Compound & System & Functional & Remark & Net s spin on the atom (in its PAW sphere) [electrons] & Net p spin on the atom (in its PAW sphere) [electrons] & Net d spin on the atom (in its PAW sphere) [electrons] \\
\hline
amorphous Ga2O3 (a-Ga2O3) & Ga atom (neighbours O at 1.83, 1.84, 1.85 and 1.87 Å; nearest metal Ga at 3.03 Å; 4.59 Å from the defect) at an O vacancy (charge +1; the missing O was bonded to 3 Ga; nearest metals Ga at 1.9 Å, Ga at 2.2 Å, Ga at 2.3 Å, Ga at 3.3 Å and Ga at 3.4 Å) & LAK on r2SCAN geometries & a learned potential made the glass; this form is never the stable one in HSE06 & 0.003 & 0.003 & 0.002 \\
amorphous Ga-Zn mixed oxide with a molar Ga-to-Zn ratio of 2:1 & Ga atom (neighbours O at 1.85, 1.85, 1.86 and 1.87 Å; nearest metal Zn at 2.82 Å; 7.81 Å from the defect) at an O vacancy holding one H (charge 0; as H on metal; the missing O was bonded to 2 Ga and 1 Zn; nearest metals Ga at 1.9 Å, Ga at 2.0 Å, Zn at 2.1 Å, Ga at 2.6 Å and Zn at 3.1 Å) & HSE06 on r2SCAN geometries & a learned potential made the glass; this form is never the stable one in HSE06 & 0.004 & 0.004 & 0.001 \\